First-principles data

(10-10)-oriented Sc3NiGa3Ge2 surface in P-62m, no. 189, t_film = 17.2 Å | PBEsol | work function 3.5 eV
(101)-oriented Sr5O4 surface in I4/m, no. 87, t_film = 8.8 Å | PBEsol | surface energy 0.6 J/m2
TaWMo2N4 in P-3m1, no. 164, Mo-site Bi, on 1 of 8 sublattice sites | r²SCAN+rVV10 | N(E) within ~0.4 eV of E_F 0.375 states/eV per atom
Cu2CdPbTe4 in Fmm2, no. 42 | PET-OMat-S (machine-learned potential) | atomic volume 32 Å³ per atom
La2Pd4Al3Si in P-4m2, no. 115, Pd-site In (site 2 of 3), on 1 of 16 sublattice sites | HSEsol | N(E) within ~0.4 eV of E_F 0.485 states/eV per atom
PtNi4 in I4/m, no. 87, neutral vacant Ni site, 30 atoms/cell | r2SCAN | average outward relaxation of the first-neighbor shell around the defect -0.022 Å | greatest distance moved by any host atom 0.050 Å
Ga4P2AsSb in Pm, no. 6, neutral antisite Ga on the As sublattice, pure-element reservoirs, 32-atom supercell | mBEEF (remark: doubtful: it includes the strain energy of another functional's geometry) | ΔE_f 1.8 eV
Bi3SbSeTe5 in Pm, no. 6 | HSE06+D3 | absorption edge at α = 10 μm⁻¹ 1.443 eV | power reflection coefficient at 589 nm 58.59 % | real refractive index (589 nm) 6.191 | extinction coefficient k at 589 nm 2.843 | real refractive index (193 nm) 0.956 | extinction coefficient k at 193 nm 1.354